First-principles data

According to DFT (LDA), rock-salt tantalum monocarbide (space group Fm-3m, no. 225) has a DOS near E_F (about ±0.2 eV) of 0.311 states/eV per atom and an average electron speed at the Fermi level of 9.653 10⁵ m/s.

At the DFT-r2SCAN level, the (0 1 0) surface plane of HfZrH4 (space group C2/m, no. 12) (3.5 Å thick film) shows a DOS near E_F (about ±0.2 eV) of 0.405 states/eV per atom.